Calculated properties

formula  symmetry  case  functional  remark  result
amorphous indium gallium zinc oxide with an atomic ratio of In:Ga:Zn = 3:1:2  -  Zn atom (neighbours O at 1.91, 1.94, 1.98 and 2.08 Å; nearest metal Ga at 2.88 Å), quenched structure 6, no defects  HSE06 ΔSCF on r2SCAN geometries  not checked against measurements; a learned potential made the glass  Zn 2p core-level shift (CLS) from the mean Zn binding energy in the pristine film -0.30 eV
low-density a-InGaZnO4 (ρ = 5.53 g/cm³)  -  Zn atom (neighbours O at 1.91, 1.92, 1.96 and 1.97 Å; nearest metal Ga at 2.83 Å), quenched structure 1, no defects  LAK ΔSCF on r2SCAN geometries  not checked against measurements; a learned potential made the glass  Zn 2p core-level shift (CLS) from the mean Zn binding energy in the pristine film -0.32 eV
amorphous ternary oxide containing indium and zinc in a mole ratio of 1 to 3  -  Zn atom (neighbours O at 1.94, 1.96 and 2.10 Å; H at 1.57 Å; nearest metal Zn at 2.82 Å; 1.57 Å from the defect) at an O vacancy holding one H (charge -1; as H on metal; the missing O was bonded to 1 In and 3 Zn; nearest metals In at 1.4 Å, Zn at 1.8 Å, Zn at 2.1 Å, Zn at 2.7 Å and Zn at 3.3 Å)  LAK ΔSCF on r2SCAN geometries  not checked against measurements; a learned potential made the glass; it may ionize in a larger cell; metals trap two of the electrons, and in HSE06 such forms are almost never as stable as charge +1; without the cell's charged background, about 0.2 eV higher per unit of positive charge  Zn 2p core-level shift (CLS) from the mean Zn binding energy in the pristine film -0.12 eV
amorphous indium gallium zinc oxide with an atomic ratio of In:Ga:Zn = 1:1:4  -  Zn atom (neighbours O at 2.02, 2.02, 2.03, 2.14 and 2.33 Å; nearest metal Zn at 2.83 Å), quenched structure 1, no defects  HSE06 ΔSCF on r2SCAN geometries  not checked against measurements; a learned potential made the glass  Zn 2p core-level shift (CLS) from the mean Zn binding energy in the pristine film 0.07 eV
amorphous In-Ga-Zn oxide (In:Ga:Zn = 2:2:1)  -  Zn atom (neighbours O at 1.92, 1.93 and 2.05 Å; H at 1.64 Å; nearest metal In at 3.03 Å; 1.64 Å from the defect) at interstitial H (charge -1; as H on metal; nearest metals Zn at 1.6 Å, In at 1.9 Å, In at 3.0 Å, Zn at 3.3 Å and Zn at 3.3 Å)  r2SCAN ΔSCF  not checked against measurements; a learned potential made the glass; usually not the lowest form at this charge; includes a lasting rearrangement of the glass; without the cell's charged background, about 0.2 eV higher per unit of positive charge  Zn 2p core-level shift (CLS) from the mean Zn binding energy in the pristine film -0.14 eV
amorphous In-Ga-Zn oxide (In:Ga:Zn = 1:3:2)  -  Zn atom (neighbours O at 1.96, 1.97 and 1.98 Å; H at 1.69 Å; nearest metal Ga at 3.27 Å; 1.69 Å from the defect) at interstitial H (charge -1; as H on metal; nearest metals Zn at 1.7 Å, Zn at 2.1 Å, Ga at 2.5 Å, In at 3.2 Å and Zn at 3.4 Å)  LAK ΔSCF on r2SCAN geometries  not checked against measurements; a learned potential made the glass; usually not the lowest form at this charge; without the cell's charged background, about 0.2 eV higher per unit of positive charge  Zn 2p core-level shift (CLS) from the mean Zn binding energy in the pristine film -0.47 eV
tetragonal rutile SnO2  -  Nb dopant on a Sn site paired with a Zn dopant on a Sn site, charge -1, atom: Zn with 6 O at 2.04 to 2.32 Å, part of the defect  HSE06 ΔSCF on r2SCAN geometries  such values missed their lab check, which had only other elements  Zn 2p core-level binding energy shift relative to substitutional Zn on the Sn site in charge state -2 0.96 eV
amorphous indium gallium zinc oxide with an atomic ratio of In:Ga:Zn = 2:1:1  -  metal with a share of the trapped electrons at an O vacancy (charge 0)  HSE06 ΔSCF on r2SCAN geometries  not checked against measurements; a learned potential made the glass; some sites may ionize in a larger cell  E_b(Zn 2p, highest of 5 Zn sites) − E_b(Zn 2p, defect-free film mean) 0.48 eV; 1σ of the Zn 2p CLS (N = 5 sites with Zn as that atom) 0.29 eV
wurtzite ZnO  P63mc  K on Zn's site, charge -1, atom: Zn with 4 O at 1.98 to 2.04 Å, 5.0 Å from the defect  HSE06 ΔSCF on r2SCAN geometries  such values missed their lab check, which had only other elements  ΔE_B(Zn 2p) relative to the perfect crystal -0.42 eV
amorphous ternary oxide containing gallium and zinc in a mole ratio of 1 to 5  -  Zn atom (with a share of the trapped electrons; neighbours O at 1.95 and 1.96 Å; H at 2.00 Å; nearest metal Zn at 2.46 Å; 1.44 Å from the defect) at an O vacancy holding one H (charge -1; as H on metal; the missing O was bonded to 4 Zn; nearest metals Zn at 1.4 Å, Zn at 1.6 Å, Zn at 1.8 Å, Zn at 2.2 Å and Zn at 3.6 Å)  r2SCAN ΔSCF  not checked against measurements; a learned potential made the glass; metals trap two of the electrons, and in HSE06 such forms are almost never as stable as charge +1; without the cell's charged background, about 0.2 eV higher per unit of positive charge  Zn 2p core-level shift (CLS) from the mean Zn binding energy in the pristine film 0.26 eV
amorphous indium gallium zinc oxide with an atomic ratio of In:Ga:Zn = 2:1:2  -  Zn atom (with a share of the trapped electrons; neighbours O at 1.97, 1.99 and 2.43 Å; nearest metal Zn at 2.42 Å; 3.52 Å from the defect) at interstitial H (charge -1; as a hydroxyl; nearest metals Zn at 2.6 Å, In at 2.7 Å, In at 2.7 Å, In at 2.8 Å and Zn at 3.0 Å)  HSE06 ΔSCF on r2SCAN geometries  not checked against measurements; a learned potential made the glass; metals trap two of the electrons, and in HSE06 such forms are almost never as stable as charge +1; includes a lasting rearrangement of the glass; without the cell's charged background, about 0.2 eV higher per unit of positive charge  Zn 2p core-level shift (CLS) from the mean Zn binding energy in the pristine film 0.23 eV
non-crystalline HfO2 layer over a non-crystalline In3GaZn2O8 underlayer  -  Zn atom (bonded to 4 O at 1.91 to 2.05 Å; 2.4 Å into the amorphous In3GaZn2O8 from the interface) in a stack  HSE06 ΔSCF  atoms' shifts narrowly missed their lab check; one small model of the interface  Zn 2p binding energy shift relative to the average inside the amorphous In3GaZn2O8 -0.40 eV
amorphous Al2O3 on ZnO(11-20)  -  Zn atom (bonded to 4 O at 1.97 to 1.98 Å; 5.6 Å into the ZnO from the interface) in a stack  PBEsol ΔSCF on HSE06 geometries  atoms' shifts narrowly missed their lab check; one small model of the interface  Zn 2p core-level shift with respect to the mean binding energy in the ZnO interior 0.01 eV; initial-state contribution to the Zn 2p core-level shift relative to the mean line inside the ZnO 0.01 eV; screening contribution to the Zn 2p binding energy shift relative to the average in the ZnO interior 0.00 eV
non-crystalline HfO2 layer over a non-crystalline InGaZnO4 underlayer  -  Zn atom (bonded to 4 O at 1.87 to 2.11 Å; 4.0 Å from the defect's centre; 1.3 Å into the amorphous HfO2 from the interface) at an O vacancy with added F (charge +1; 0.8 Å into the amorphous InGaZnO4 from the interface) in a stack  HSE06 ΔSCF  atoms' shifts narrowly missed their lab check; one small model of the interface; includes a wider rearrangement of the stack; atoms move off their sites; the band offset between the layers probably has the wrong sign  Zn 2p CLS vs. mean BE inside defect-free a-InGaZnO4 -0.16 eV
amorphous ternary oxide containing indium and zinc in a mole ratio of 1 to 1  -  Zn atom (neighbours O at 1.90, 1.95 and 2.00 Å; H at 1.69 Å; nearest metal In at 3.06 Å; 1.69 Å from the defect) at interstitial H (charge -1; as H on metal; nearest metals Zn at 1.7 Å, In at 1.8 Å, Zn at 2.5 Å, In at 2.8 Å and Zn at 3.3 Å)  HSE06 ΔSCF on r2SCAN geometries  not checked against measurements; a learned potential made the glass; usually not the lowest form at this charge; without the cell's charged background, about 0.2 eV higher per unit of positive charge  Zn 2p core-level shift (CLS) from the mean Zn binding energy in the pristine film -0.15 eV
amorphous indium gallium zinc oxide with an atomic ratio of In:Ga:Zn = 1:1:2  -  Zn atom (neighbours O at 1.87, 1.87 and 2.07 Å; H at 1.81 Å; nearest metal In at 2.93 Å; 1.81 Å from the defect) at an O vacancy holding one H (charge +1; as H on metal; the missing O was bonded to 3 In and 1 Zn; nearest metals Zn at 1.9 Å, In at 2.2 Å, In at 2.3 Å, In at 2.7 Å and Zn at 3.6 Å)  HSE06 ΔSCF on r2SCAN geometries  not checked against measurements; a learned potential made the glass; includes a lasting rearrangement of the glass; without the cell's charged background, about 0.2 eV higher per unit of positive charge  Zn 2p core-level shift (CLS) from the mean Zn binding energy in the pristine film 0.58 eV
amorphous ternary oxide containing gallium and zinc in a mole ratio of 1 to 2  -  Zn atom (with a share of the trapped electrons; neighbours O at 2.00, 2.01 and 2.04 Å; nearest metal Ga at 2.36 Å; 4.55 Å from the defect) at interstitial H (charge -1; as a hydroxyl; nearest metals Ga at 2.3 Å, Ga at 2.5 Å, Ga at 2.6 Å, Zn at 3.1 Å and Zn at 3.1 Å)  LAK ΔSCF on r2SCAN geometries  not checked against measurements; a learned potential made the glass; metals trap two of the electrons, and in HSE06 such forms are almost never as stable as charge +1; without the cell's charged background, about 0.2 eV higher per unit of positive charge  Zn 2p core-level shift (CLS) from the mean Zn binding energy in the pristine film -0.42 eV
bilayer model 2 of a-SiO2 on top of a-InGaZnO4  -  Zn atom (bonded to 4 O at 1.94 to 2.19 Å; 5.4 Å into the amorphous InGaZnO4 from the interface) in a stack  PBEsol ΔSCF on HSE06 geometries  atoms' shifts narrowly missed their lab check; one small model of the interface  Zn 2p binding energy shift relative to the average inside the amorphous InGaZnO4 0.59 eV; initial-state component of the zinc 2p chemical shift from the mean peak position inside the amorphous InGaZnO4 0.53 eV; Zn 2p final-state shift vs. the mean BE inside the a-InGaZnO4 layer 0.06 eV
non-crystalline Al2O3 layer over a non-crystalline In3GaZn2O8 underlayer  -  Zn atom (bonded to 2 O at 1.92 to 2.04 Å and 1 In at 2.60 Å; 1.5 Å from the defect's centre; 2.5 Å into the amorphous In3GaZn2O8 from the interface) at an O vacancy (charge 0; 2.8 Å into the amorphous In3GaZn2O8 from the interface) in a stack  PBEsol ΔSCF on HSE06 geometries  atoms' shifts narrowly missed their lab check; one small model of the interface; includes a wider rearrangement of the stack  Zn 2p BE shift vs. the same atom without the defect 0.10 eV; Zn 2p initial-state shift referenced to the same atom without the defect 0.79 eV; ΔE_B^final(Zn 2p), screening term only, vs. the same atom without the defect -0.69 eV